DFT-HSE06 run on monoclinic Pd2SeS3 (space group P2_1, No. 4), -2.4% isotropic strain within the (001) plane finished: computed E_g (direct) = 1.884 eV
DFT-HSE06 run on orthorhombic MgZnGa2Al2O8 (space group Imm2, No. 44), -0.5% isotropic strain within the (001) plane finished: strong-absorption onset (α = 10 μm⁻¹) = 6.343 eV, reflectivity R(λ = 589 nm) = 7.181 %, real refractive index (589 nm) = 1.732, extinction coefficient k at 589 nm = 0.000, real refractive index (193 nm) = 1.957, extinction coefficient k at 193 nm = 0.163
MACE-MPA-0 (machine-learned potential) run on orthorhombic RuNi5 (space group Amm2, No. 38), +3.6% isotropic strain within the (010) plane finished: energy relative to the unstrained structure = 32.79 meV per atom, mean in-plane stress σ_∥ (positive = tensile) = 12.20 GPa
DFT-HSE06 run on rhombohedral HgGaN3O6 (space group R3, No. 146) finished: electron effective mass = 0.46 m₀